Calculated properties

r²SCAN run on Sc2TiAl (P4/mmm, No. 123) finished: Drude plasma frequency = 3.09 eV, r.m.s. Fermi speed = 3.51 ×10⁵ m/s, ρ0λ product = 18.7 ×10⁻¹⁶ Ω m², ωp,min = 2.84 eV, highest plasma frequency ωp in any direction = 3.54 eV, electrical resistivity times electron mean free path (ρ·λ) for transport along the best axis = 14.0 ×10⁻¹⁶ Ω m²
r²SCAN run on Ca3Ga2Ge3 (Cmcm, No. 63) finished: Drude plasma frequency = 2.67 eV, r.m.s. Fermi speed = 4.08 ×10⁵ m/s, ρ0λ product = 30.6 ×10⁻¹⁶ Ω m², ωp,min = 1.99 eV, highest plasma frequency ωp in any direction = 3.03 eV, electrical resistivity times electron mean free path (ρ·λ) for transport along the best axis = 23.8 ×10⁻¹⁶ Ω m²
r²SCAN run on NbRh2Al3 (P4/mmm) finished: Drude plasma frequency = 4.33 eV, r.m.s. Fermi speed = 5.06 ×10⁵ m/s, ρ0λ product = 15.2 ×10⁻¹⁶ Ω m², ωp,min = 4.02 eV, highest plasma frequency ωp in any direction = 4.48 eV, electrical resistivity times electron mean free path (ρ·λ) for transport along the best axis = 13.8 ×10⁻¹⁶ Ω m²
r²SCAN run on Li6MgPb2 (P-3m1, No. 164) finished: Drude plasma frequency = 3.13 eV, r.m.s. Fermi speed = 6.32 ×10⁵ m/s, ρ0λ product = 32.7 ×10⁻¹⁶ Ω m², ωp,min = 2.63 eV, highest plasma frequency ωp in any direction = 3.35 eV, electrical resistivity times electron mean free path (ρ·λ) for transport along the best axis = 28.8 ×10⁻¹⁶ Ω m²
r²SCAN run on La2Pt4Ge3P (Pm) finished: Drude plasma frequency = 4.43 eV, r.m.s. Fermi speed = 5.35 ×10⁵ m/s, ρ0λ product = 14.1 ×10⁻¹⁶ Ω m², ωp,min = 3.17 eV, highest plasma frequency ωp in any direction = 4.97 eV, electrical resistivity times electron mean free path (ρ·λ) for transport along the best axis = 11.6 ×10⁻¹⁶ Ω m²
r²SCAN run on SrCoNi2 (R-3m) finished: Drude plasma frequency = 3.89 eV, r.m.s. Fermi speed = 3.12 ×10⁵ m/s, ρ0λ product = 12.2 ×10⁻¹⁶ Ω m², ωp,min = 2.48 eV, highest plasma frequency ωp in any direction = 4.43 eV, electrical resistivity times electron mean free path (ρ·λ) for transport along the best axis = 9.19 ×10⁻¹⁶ Ω m²
r²SCAN run on RuV3S6 (P6_322, No. 182) finished: Drude plasma frequency = 0.53 eV, r.m.s. Fermi speed = 1.10 ×10⁵ m/s, ρ0λ product = 213 ×10⁻¹⁶ Ω m², ωp,min = 0.50 eV, highest plasma frequency ωp in any direction = 0.59 eV, electrical resistivity times electron mean free path (ρ·λ) for transport along the best axis = 180 ×10⁻¹⁶ Ω m²
r²SCAN run on Hf2AuC (Cmcm, No. 63) finished: Drude plasma frequency = 3.51 eV, r.m.s. Fermi speed = 3.82 ×10⁵ m/s, ρ0λ product = 17.2 ×10⁻¹⁶ Ω m², ωp,min = 2.85 eV, highest plasma frequency ωp in any direction = 4.19 eV, electrical resistivity times electron mean free path (ρ·λ) for transport along the best axis = 13.3 ×10⁻¹⁶ Ω m²
r²SCAN run on Rh4AuAl5 (P4/mmm, No. 123) finished: Drude plasma frequency = 4.95 eV, r.m.s. Fermi speed = 7.49 ×10⁵ m/s, ρ0λ product = 16.2 ×10⁻¹⁶ Ω m², ωp,min = 4.90 eV, highest plasma frequency ωp in any direction = 5.06 eV, electrical resistivity times electron mean free path (ρ·λ) for transport along the best axis = 15.7 ×10⁻¹⁶ Ω m²
r²SCAN run on Pd3Pt3Al2 (Pmmm, No. 47) finished: Drude plasma frequency = 4.84 eV, r.m.s. Fermi speed = 3.97 ×10⁵ m/s, ρ0λ product = 9.35 ×10⁻¹⁶ Ω m², ωp,min = 4.56 eV, highest plasma frequency ωp in any direction = 5.08 eV, electrical resistivity times electron mean free path (ρ·λ) for transport along the best axis = 8.79 ×10⁻¹⁶ Ω m²
r²SCAN run on Nb3Mn8Fe (P3m1, No. 156) finished: Drude plasma frequency = 1.05 eV, r.m.s. Fermi speed = 1.01 ×10⁵ m/s, ρ0λ product = 50.4 ×10⁻¹⁶ Ω m², ωp,min = 0.96 eV, highest plasma frequency ωp in any direction = 1.10 eV, electrical resistivity times electron mean free path (ρ·λ) for transport along the best axis = 46.7 ×10⁻¹⁶ Ω m²
r²SCAN run on NbFe2Pt8 (C2/m, No. 12) finished: Drude plasma frequency = 2.84 eV, r.m.s. Fermi speed = 2.66 ×10⁵ m/s, ρ0λ product = 18.3 ×10⁻¹⁶ Ω m², ωp,min = 2.64 eV, highest plasma frequency ωp in any direction = 2.97 eV, electrical resistivity times electron mean free path (ρ·λ) for transport along the best axis = 15.4 ×10⁻¹⁶ Ω m²
r²SCAN run on BaPd2Zn (Pmmn, No. 59) finished: Drude plasma frequency = 4.00 eV, r.m.s. Fermi speed = 6.46 ×10⁵ m/s, ρ0λ product = 21.1 ×10⁻¹⁶ Ω m², ωp,min = 2.14 eV, highest plasma frequency ωp in any direction = 5.15 eV, electrical resistivity times electron mean free path (ρ·λ) for transport along the best axis = 14.0 ×10⁻¹⁶ Ω m²
r²SCAN run on Sr5Zn2Sn5 (C2/m, No. 12) finished: Drude plasma frequency = 2.18 eV, r.m.s. Fermi speed = 3.93 ×10⁵ m/s, ρ0λ product = 46.5 ×10⁻¹⁶ Ω m², ωp,min = 0.50 eV, highest plasma frequency ωp in any direction = 3.50 eV, electrical resistivity times electron mean free path (ρ·λ) for transport along the best axis = 18.7 ×10⁻¹⁶ Ω m²
r²SCAN run on Pd4CuZn5 (P4/mmm, No. 123) finished: Drude plasma frequency = 6.79 eV, r.m.s. Fermi speed = 10.1 ×10⁵ m/s, ρ0λ product = 11.3 ×10⁻¹⁶ Ω m², ωp,min = 6.36 eV, highest plasma frequency ωp in any direction = 7.58 eV, electrical resistivity times electron mean free path (ρ·λ) for transport along the best axis = 9.82 ×10⁻¹⁶ Ω m²
r²SCAN run on Y2ThSi4 (Immm, No. 71) finished: Drude plasma frequency = 3.57 eV, r.m.s. Fermi speed = 5.45 ×10⁵ m/s, ρ0λ product = 22.2 ×10⁻¹⁶ Ω m², ωp,min = 2.93 eV, highest plasma frequency ωp in any direction = 4.46 eV, electrical resistivity times electron mean free path (ρ·λ) for transport along the best axis = 14.1 ×10⁻¹⁶ Ω m²